DFT results

Crystal	Symmetry	System	Theory	Work function [eV]
(110)-oriented Ru5TaSi4 surface	#123	t_film = 4.1 Å	HSE06	4.71
BiSb2Te4	#166	2D slab, N = 2 layers	LDA	4.58
(001)-oriented InTi surface	#51	t_film = 10.2 Å	PBEsol	4.74
IrHgCl6	#5	2D slab, 1-layer slab	rev-vdW-DF2	6.99
(10-10)-oriented AlCo3Nb2 surface	#194	t_film = 4.2 Å	HSEsol	3.88
Fe4Pt3Pd2	C2/m	(100) surface, 8.0 Å film	r²SCAN+rVV10	4.58
Y2GeSb	Cmcm	(001) surface, 6.1 Å film	PBEsol	3.54
CsRhSe2	R3m	(11-20) surface, 3.9 Å film	MS-PBEl	2.73
(010)-oriented Cd4SSe3 surface	#12	t_film = 9.8 Å	MS0	5.03
FeIrGa	P-62m	(10-10) surface, 16.4 Å film	r²SCAN	4.87
(001)-oriented NbCaO3 surface	#62	t_film = 5.5 Å	HSE06	2.44
(10-10)-oriented In2PSb surface	#164	t_film = 3.4 Å	PBEsol	4.50
(11-20)-oriented VTaNa2Se4 surface	#187	t_film = 8.6 Å	r²SCAN	4.30
YbPdZn	-	(001) film, about 8 Å thick, with Ce for the outermost Yb	LDA+SOC	2.98
Zr4AuGaN2	P-6m2	(11-20) surface, 4.9 Å film	PBEsol	3.44
Mg4La2NiAu	Amm2	(010) surface, 11.0 Å film	r²SCAN	3.20